crystal & symmetry & method & result \\
\hline
RbCeMgCl6 & P-31c & r²SCAN+U & shortest Mg–Cl bond length 2.52 Å; shortest Ce–Cl bond length 2.77 Å; shortest Rb–Cl bond length 3.30 Å \\
Mg5Rh2Pt & Pbam & DFT-r2SCAN & shortest Mg–Pt bond length 2.61 Å; shortest Mg–Rh bond length 2.71 Å \\
ordered K0.4Na0.6At & C2/m & r²SCAN+rVV10 & shortest Na–At bond length 3.13 Å; shortest K–At bond length 3.63 Å \\
Np2O5Cl4 & P-1 & r²SCAN+rVV10 & shortest Np–O bond length 1.74 Å; shortest Np–Cl bond length 2.50 Å \\
Ti5Ni2Ge & I4/mcm & DFT-r2SCAN & nearest-neighbour Ni–Ni distance 2.34 Å; shortest Ti–Ni bond length 2.41 Å; shortest Ti–Ge bond length 2.63 Å \\
NaTl2GdF6 & I4/m & DFT-r2SCAN & shortest Gd–F bond length 2.22 Å; shortest Na–F bond length 2.28 Å; shortest Tl–F bond length 2.85 Å \\
SrZn4Sn3 & P4/mmm & DFT-r2SCAN & shortest Zn–Sn bond length 2.72 Å; shortest Sr–Zn bond length 3.60 Å \\
Ba2NiCuAs2 & P-6m2 & DFT-r2SCAN & shortest Cu–As bond length 2.44 Å; shortest Ni–As bond length 2.44 Å; shortest Ba–Ni bond length 3.37 Å \\